[DFT-PBE] HfSnO4 [Cmmm]: E_f = -2.51 eV per atom
[MACE-MPA-0 (machine-learned potential)] CoCuAl4O8 [F-43m]: longitudinal sound speed in the polycrystalline material = 8.010 km s⁻¹, aggregate shear-wave velocity VS = 4.219 km s⁻¹, elastic Debye temperature θD = 655.8 K
[DFT (LDA)] Mg2TiGeO6 [R3], uniaxially strained by -1.6% along [0001] (remark: doubtful): hole conductivity effective mass (directional harmonic mean) = 1.348 m₀
[DFT-PBEsol] Fe2Ni5 [R-3m], (11-20) biaxial strain, ε = -0.75%: density of electronic states g(E) within roughly 0.2 eV on either side of the Fermi level = 1.395 states/eV per atom, DOS spin polarization near EF = -52.88 %, highest spin moment of any atom = 2.322 μB, strain energy = 1.436 meV atom⁻¹, ⟨σ∥⟩ (tension positive) = -2.849 GPa
[PET-OMat-S (machine-learned potential)] Au2CuSn [P-6m2] (remark: doubtful: it relaxed to a cell whose proportions differ from the given one's by over 8%): E_f = 0.01 eV per atom
[DFT-PBE] InSc3O6 [Pm] (remark: doubtful): hole conductivity effective mass (directional harmonic mean) = 1.271 m₀
[DFT-r2SCAN] K2Mn3GaO8 [C2/m]: highest spin moment of any atom = 3.790 μB
[DFT (LDA)] In3Ga2Al3P8 [Cm] (remark: doubtful: the result may owe much to the strain of another method's geometry): theoretical band gap = 1.29 eV
[r²SCAN+D3(BJ)] In8TeSSe6 [Cm], (100) biaxial strain, ε = -0.8%: hole conductivity effective mass (directional harmonic mean) = 0.261 m₀
[DFT-PBEsol] platinum monosilicide (PtSi) [Pnma], lattice fixed to that of NiSi: density of electronic states g(E) within roughly 0.4 eV on either side of the Fermi level = 0.197 states/eV per atom
[MACE-MPA-0 (machine-learned potential)] Sn3SiO8 [R-3], +3% strain along the [11-20] axis, no transverse cell relaxation: strain energy = 11.24 meV atom⁻¹, uniaxial stress σ (positive in tension) = 11.13 GPa
[DFT-r2SCAN] Al5GaN6 [P31m]: C13 = 102.4 GPa, C33 = 394.9 GPa, C44 = 117.3 GPa, Poisson's ratio (Voigt–Reuss–Hill average) = 0.243, Vickers hardness (empirical model) = 19.55 GPa, longitudinal sound speed in the polycrystalline material = 10.04 km s⁻¹